First-principles data

DD-RSH-CAM run on Ge4Se3S in P-1, Pd on Ge's site, an ordered alloy, on the 2i site with 1 S + 2 Se neighbours at a mean 2.53 Å (remark: this charge state isn't settled) finished: Pd–S nearest-neighbour bond length for charge +1 = 2.51 Å, palladium displacement from the lattice site in the +1 charge state = 0.84 Å, Pd–Se nearest-neighbour bond length for charge 0 = 2.44 Å, palladium displacement from the lattice site in the 0 charge state = 1.29 Å, Pd–S nearest-neighbour bond length for charge -1 = 2.50 Å, palladium displacement from the lattice site in the -1 charge state = 1.27 Å
r2SCAN+rVV10 run on galena (PbS) in Fm-3m, interstitial Pd finished: Pd–S nearest-neighbour bond length for charge 0 = 2.32 Å